{"formula": "C14 ZrAl2", "sg": "P63/mmc, No. 194", "xc": "rev-vdW-DF2", "volume [Å³ per atom]": 17.6}
{"formula": "a 3-atom Al cluster on α-cristobalite SiO2(101) with 4.9 F per nm²", "xc": "r2SCAN+rVV10", "remark": "this method missed its lab check; reactions weren't searched for, so a lower one may exist", "energy of a form that breaks surface bonds, relative to the lowest intact form [eV]": -1.72}
{"formula": "clean (110) facet of W", "case": "inhibitor layer of bis(dimethylamino)dimethylsilane (bound by SiMe2(NMe2)2 → SiC4H12N* + C2H6N*), cell footprint 1.48 nm²", "xc": "rev-vdW-DF2//r2SCAN+rVV10", "remark": "r2SCAN+rVV10 missed its lab check on layers' densities and losses", "reaction energy per added molecule (from 0 to 0.7 per nm²) [eV]": -3.00, "reaction energy per added molecule (from 0.7 to 1.3 per nm²) [eV]": -2.55, "reaction energy per added molecule (from 1.3 to 2 per nm²) [eV]": 1.83}
{"formula": "Si dangling bond (backed by two O and one Si) with added H near the interface of SiO2 on Si(110)", "case": "1.4 Å into the a-SiO2 from interface 1", "xc": "DFT-r2SCAN", "remark": "one site in one model; a lower structure may be missing; the same calculation in HSE06 missed its lab check", "binding energy (positive if bound) relative to a free H atom (charge 0 before and after) [eV]": 3.83, "binding energy (positive if bound) relative to a free H atom (Fermi level at the VBM of Si) [eV]": 3.54, "binding energy (positive if bound) relative to a free H atom (Fermi level at mid-gap of Si) [eV]": 3.83, "binding energy (positive if bound) relative to a free H atom (Fermi level at the CBM of Si) [eV]": 3.83}
{"formula": "the aqueous cleavage of the Si-O bond of Si(CH3)2(OH)-OH (a cluster model of a low-k organosilicate) by F⁻", "case": "3 further explicit waters, etchant at 1 mol/L, associative path", "xc": "PBE0-D3(BJ)/SMD//B3LYP-D4", "remark": "this method missed its lab check", "Gibbs energy of the reactant complex relative to the separated reactants (25 °C) [kJ/mol]": 20.6, "Gibbs energy of the first transition state relative to the separated reactants (Si-F forms, 25 °C) [kJ/mol]": 84.8, "Gibbs energy of the intermediate relative to the separated reactants (adduct, 25 °C) [kJ/mol]": 67.8, "Gibbs energy of the second transition state relative to the separated reactants (Si-O breaks, 25 °C) [kJ/mol]": 96.7, "Gibbs energy of the product complex relative to the separated reactants (25 °C) [kJ/mol]": 30.0}
{"formula": "a-In–Ga–Zn–O with cation ratio In:Ga:Zn = 1:3:2", "case": "O atom (bonded to 2 Ga and 1 Zn; 3.54 Å from the defect) at an O vacancy holding one H (charge +1; as H on metal; the missing O was bonded to 3 Ga; nearest metals Ga at 1.7 Å, Ga at 2.0 Å, Ga at 2.2 Å, Ga at 3.5 Å and Ga at 3.5 Å)", "xc": "LAK on r2SCAN geometries", "remark": "such values missed their lab check; a learned potential made the glass; the sign means little, as η is near 1", "quadrupole coupling C_Q of ¹⁷O [MHz]": -4.30}
{"formula": "Ti-alloyed polar Pca2₁ ZrO2 with Ti on 6.25% of cation sites", "case": "ε_biax = -2%, (001) film, one Zr30Ti2O64 SQS, monodomain, axes: 1 long, 3 along P (P = 0 in fluorite)", "xc": "DFT-PBEsol", "remark": "not checked against measurements", "elastic constant C44 [GPa]": 82, "elastic constant C55 [GPa]": 92, "elastic constant C66 [GPa]": 137}
{"formula": "the reaction CH3N* → CH3* + N* on Si-terminated C54-TiSi2(111)", "xc": "RPBE//rev-vdW-DF2", "activation barrier from the adsorbed reactant [eV]": 1.56}
{"formula": "O-vacancy defect near the interface between GeO2 and Ge(001)", "case": "2.1 Å into the amorphous GeO2 from interface 1, total charge 0, reaction: Ge-Ge + H2 → Ge-H + H-Ge", "xc": "HISS + transition-state theory with a kT/h prefactor", "remark": "one path at one site in one model; may include a change elsewhere in the stack; not checked against measurements", "log10 of the zero-point-corrected forward rate per second (at 125 °C)": -22.9, "log10 of the zero-point-corrected forward rate per second (at 400 °C)": -8.0, "log10 of the zero-point-corrected reverse rate per second (at 125 °C)": -13.2, "log10 of the zero-point-corrected reverse rate per second (at 400 °C)": -2.3}
{"formula": "surface reaction HfHCl_ads → HfH_ads + Cl_ads on HfN(100), Hf/N termination", "xc": "harmonic transition-state theory on rev-vdW-DF2", "remark": "this method missed its lab check on barriers; the program warned about an electronic state", "log10 of the forward rate constant in s⁻¹ (200 °C)": 0.8, "log10 of the forward rate constant in s⁻¹ (300 °C)": 2.8, "log10 of the forward rate constant in s⁻¹ (400 °C)": 4.3, "log10 of the backward rate constant in s⁻¹ (300 °C, per site at unit coverages)": 10.5}
{"formula": "monoclinic (P21/c) Hf0.5Zr0.5O2 with Ga on 6.25% of the cation sites, Sc on 6.25% of the cation sites and compensating vacancies on 3.12% of the O sites", "case": "stress-free, one quasi-random Hf14Zr14Ga2Sc2O62 cell", "xc": "HSE06 on r2SCAN+rVV10 geometries", "remark": "not checked against measurements; a more distorted form of the stress-free polar phase is lower", "highest filled level relative to the polar Pca21 phase's (aligned at the anions) [eV]": -0.01, "lowest empty level relative to the polar Pca21 phase's (aligned at the anions) [eV]": -0.03}
{"formula": "freestanding (0001)-oriented α-Ga2O3 (corundum structure, R-3c) film 10 cation layers thick", "case": "bare slab, Miller indices for a 5.0 × 5.0 × 13.4 Å cell", "xc": "r2SCAN+rVV10", "remark": "not checked against measurements", "surface energy (mean of both faces) [J/m²]": 1.50, "energy relative to the bulk β (C2/m) phase [meV per cation]": 200.9, "energy of the crystal that it was cut from relative to the bulk β (C2/m) phase [meV per cation]": -1.3, "magnitude of the difference between its faces' vacuum levels [eV]": 0.00}
{"formula": "amorphous InGaZnO4", "case": "O atom (bonded to 1 In, 1 Ga and 1 Zn; 3.13 Å from the defect) at an O vacancy (charge +2; the missing O was bonded to 2 In and 2 Ga; nearest metals Ga at 2.2 Å, In at 2.3 Å, Ga at 2.3 Å, In at 2.7 Å and Zn at 3.0 Å)", "xc": "HSE06 on r2SCAN geometries", "remark": "such values missed their lab check; a learned potential made the glass; includes a lasting rearrangement of the glass", "quadrupole coupling C_Q of ¹⁷O [MHz]": 4.24}
{"formula": "isolated slab with 6 metal-atom layers built from bulk P21/c HfO2 in the (-111) orientation", "case": "clean surfaces, 1 Ca substituting for Hf and 1 O vacancy per 44 Å² cell, dopants in the subsurface (second) cation layer", "xc": "r2SCAN+rVV10", "remark": "this method missed its lab check", "segregation energy from the film's middle (negative if favorable) [eV per Ca]": -0.458}
{"formula": "Nb", "sg": "Im-3m, No. 229", "case": "free-standing [110] nanowire (d = 0.83 nm), 14 atoms per period", "xc": "RPBE on rescaled r2SCAN geometries", "remark": "functionals differ widely on its moments", "largest atomic magnetic moment [μB]": 0.16, "lowest atomic magnetic moment (negative if opposed to the largest) [μB]": -0.04, "net sum of the atomic magnetic moments (per 14-atom cell) [μB]": 0.70}
{"formula": "the fcc Cu(111) / 4 atomic planes of CsCl-type NiAl(110) / fcc Cu(111) junction", "case": "listed from the bottom up, matched at 16:8:16 surface cells, strained by up to 3.3%, each crystal's close-packed rows turned from the last one's by 10° then 10°, the two leads aligned", "xc": "PBEsol + Landauer transport", "remark": "the same calculation in r2SCAN missed its lab check on sharp joins of pure metals; an idealized interface", "specific resistance [fΩ m²]": 0.475, "mean electron reflection probability [%]": 34.5, "Landauer conductance per area [×10¹⁵ S/m²]": 0.7277}
{"formula": "CuAl2", "sg": "I4/mcm, No. 140", "case": "Fe dopant on a Cu site (FeCu)", "xc": "RPBE", "remark": "it's magnetic in only some functionals", "local magnetic moment of the Fe defect atom along the cell's [μB]": 0.00}
{"formula": "N replacing O, plus added H, near the interface of an amorphous HfO2 layer on amorphous InGaZn4O7", "case": "0.5 Å into the a-InGaZn4O7 from interface 1", "xc": "DFT-r2SCAN", "remark": "one site in one model; not checked against measurements", "binding energy (positive if bound) relative to interstitial H 5.8 Å into the amorphous InGaZn4O7 (Fermi level at the CBM of amorphous InGaZn4O7) [eV]": 1.15}
{"formula": "neutral Se atom interacting with a neutral I atom in vacuum", "case": "lowest-energy state found, with respect to the isolated atoms", "xc": "scalar-relativistic ωB97M-V", "remark": "not checked against measurements", "interaction energy (2.2 Å apart) [eV]": -1.515, "interaction energy (2.4 Å apart) [eV]": -2.091}
{"formula": "aqueous-phase Si–N bond breaking by HCl in silicon nitride modeled by the Si(OH)3-NH2 cluster", "case": "associative mechanism, 3 additional explicit waters, preformed etchant complex at 1 mol/L", "xc": "r2SCAN-D4/SMD//B3LYP-D4", "remark": "this method missed its lab check; ωB97M-V's Si-N barriers are far below those from measured etch rates", "Gibbs energy barrier at 25 °C (largest rise from the reactants or any minimum reached first) [kJ/mol]": 53.1, "log10 of the Eyring rate per bond in s⁻¹ (25 °C, 1 mol/L of preassociated etchant)": 3.5}
{"formula": "one Pd adatom on free-standing monolayer 1H-MoS2 carrying a columnar O double substitution of S", "xc": "r2SCAN+rVV10", "remark": "this method missed its lab check; a site away from the opening is lower", "binding energy (at its deepest site, against the free atom, positive if bound) [eV]": 2.38, "energy relative to bulk Pd (at its deepest site) [eV]": 2.06, "energy relative to an adatom on the pristine sheet (at its deepest site) [eV]": 0.27}
{"formula": "Se replacing Cu at the Σ5 [001](310) symmetrical tilt boundary of fcc Cu", "case": "one Se atom per 0.20 nm² of GB area, tension normal to the GB at 0 K, lateral lattice parameters fixed, 40-site bicrystal, minimum width 3.6 Å, GB spacing 12 Å", "xc": "DFT-r2SCAN", "mean lateral stress (at the highest normal stress, tension positive) [GPa]": 6.9, "shear stress on the boundary plane (at the highest normal stress) [GPa]": 1.0}
{"formula": "AlN", "case": "Ba dopant on an Al site (BaAl), defect charge of -1", "xc": "DFT-HSE06", "remark": "from a small supercell, whose images affect the defect strongly", "distance from Ba to N (the 3 nearest N) [Å]": 2.35, "stretching force constant between Ba and N (the 3 nearest N) [eV/Å²]": 9.1, "distance from Ba to N (the 4th nearest N) [Å]": 2.46, "stretching force constant between Ba and N (the 4th nearest N) [eV/Å²]": 6.8}
{"formula": "V", "sg": "Im-3m", "case": "r2SCAN structure", "xc": "DFT-HSE06", "mean Fermi velocity [×10⁵ m/s]": 5.85}